Calculated properties

W3Co2Ni in P-3m1 by EAM (force field) => minimum optical phonon frequency ω_min at the Γ point (imaginary modes negative) 106.8 cm^-1
In2Ga2S3Se in P3m1 by PET-MAD-S 1.6+D3(BJ) (machine-learned potential) => minimum optical phonon frequency ω_min at the Γ point (imaginary modes negative) 21.80 cm^-1
Zn2SeTe in P3m1 by DFT (PBEsol) => minimum optical phonon frequency ω_min at the Γ point (imaginary modes negative) 41.69 cm^-1
1T-NiTe2 in P-3m1, -1% biaxial strain in the (0001) plane by PBE+D3(BJ) => minimum optical phonon frequency ω_min at the Γ point (imaginary modes negative) 87.73 cm^-1
InGaAlAs3 in Cm by MACE-MPA-0 (machine-learned potential) => minimum optical phonon frequency ω_min at the Γ point (imaginary modes negative) 47.03 cm^-1
MoSe2, sheet, -0.5% biaxial strain in its plane by Stillinger-Weber (force field) => minimum optical phonon frequency ω_min at the Γ point (imaginary modes negative) 166.7 cm^-1
hexagonal NiSe, at 3 GPa by PET-OMat-S (machine-learned potential) => minimum optical phonon frequency ω_min at the Γ point (imaginary modes negative) 108.9 cm^-1
zinc-blende AlAs, (110)-plane biaxial strain: -4.5%, cell clamped out of plane by DFT (PBEsol) => minimum optical phonon frequency ω_min at the Γ point (imaginary modes negative) 389.0 cm^-1, ⟨ε_∞⟩ 9.208 [experiment: unstrained AlAs (zincblende, F-43m): electronic permittivity 8.16]
ZrSi4N5 in R-3m by MACE-MPA-0 (machine-learned potential) => minimum optical phonon frequency ω_min at the Γ point (imaginary modes negative) -305.7 cm^-1
BN in P-6m2, +4.5% (0001) biaxial strain by vdW-DF => minimum optical phonon frequency ω_min at the Γ point (imaginary modes negative) 75.28 cm^-1
Ga2AsBr in R3m, -1% biaxial strain in the (0001) plane by rev-vdW-DF2 => minimum optical phonon frequency ω_min at the Γ point (imaginary modes negative) 35.14 cm^-1
CdHgZn2S4 in Cm by DFT (PBE) => minimum optical phonon frequency ω_min at the Γ point (imaginary modes negative) 30.86 cm^-1
1T-SnSe2 in P-3m1, +2% biaxial strain in the (0001) plane, other dimensions held by MACE-MPA-0+D3(BJ) (machine-learned potential) => minimum optical phonon frequency ω_min at the Γ point (imaginary modes negative) 113.3 cm^-1
SnGeO4 in Cmmm, +4.5% [100] uniaxial strain by DFT (LDA) => minimum optical phonon frequency ω_min at the Γ point (imaginary modes negative) 125.5 cm^-1
NiSi in Pmmn by DFT (PBEsol) => minimum optical phonon frequency ω_min at the Γ point (imaginary modes negative) 181.1 cm^-1
spinel MgSc2S4, at the lattice parameters of MgIn2S4 by PET-MAD-S 1.6 (machine-learned potential) => minimum optical phonon frequency ω_min at the Γ point (imaginary modes negative) 105.2 cm^-1
V2Ir3Cu3 in P-4m2 by PET-OMat-S (machine-learned potential) => minimum optical phonon frequency ω_min at the Γ point (imaginary modes negative) 72.46 cm^-1
Cu2InScO4 in P-3m1, at the lattice parameters of Cu2InAlO4 by DFT (r2SCAN) => minimum optical phonon frequency ω_min at the Γ point (imaginary modes negative) 27.12 cm^-1
Al2PAs in P3m1, (0001)-plane biaxial strain: +3%, cell clamped out of plane by DFT (PBE) => minimum optical phonon frequency ω_min at the Γ point (imaginary modes negative) 91.79 cm^-1
matlockite (PbFCl), -1% (100) biaxial strain by DFT (PBEsol) => minimum optical phonon frequency ω_min at the Γ point (imaginary modes negative) 45.23 cm^-1, ⟨ε_∞⟩ 4.828, n_avg (long-wavelength limit, mean over directions) 2.197 [experiment: unstrained PbFCl (P4/nmm): refractive index 2.15 (single crystal, at 420 nm)]
rock-salt ScS in Fm-3m, (001)-plane biaxial strain: +2%, cell clamped out of plane by MACE-MPA-0 (machine-learned potential) => minimum optical phonon frequency ω_min at the Γ point (imaginary modes negative) 234.7 cm^-1
CaTi3O6 in P4/mmm by MACE-MPA-0 (machine-learned potential) => minimum optical phonon frequency ω_min at the Γ point (imaginary modes negative) -191.9 cm^-1
t-HfO2, +2% (001) biaxial strain by DFT (PBE) => minimum optical phonon frequency ω_min at the Γ point (imaginary modes negative) -62.53 cm^-1
Cd4HgSe5 in I-4 by DFT (PBE) => minimum optical phonon frequency ω_min at the Γ point (imaginary modes negative) 35.71 cm^-1